Within PBE0-D3(BJ)//ωB97X-D3(BJ), the gas-phase dissociative ionization e⁻ + ZnMeBr → ZnBr + CH3⁺ + 2 e⁻ (remark: not checked against measurements) is found to have a thermochemical threshold energy at 0 K of 13.03 eV.

Within r²SCAN, an O atom (bonded to 2 In, 1 Ga and 1 Zn; 3.63 Å from the defect) at interstitial H (charge +1; as a hydroxyl; nearest metals Zn at 2.5 Å, Ga at 2.5 Å, In at 2.6 Å, In at 3.4 Å and In at 3.4 Å) in InGaZnO4 in the amorphous state (remark: not checked against measurements; a learned potential made the glass; without the cell's charged background, about 0.2 eV higher per unit of positive charge; with the core hole its sign may differ) is found to have an initial-state O 1s binding-energy shift (relative to its element's mean in the defect-free film) of 0.41 eV and an initial-state O 1s binding-energy shift (relative to the same atom without the defect) of 0.03 eV.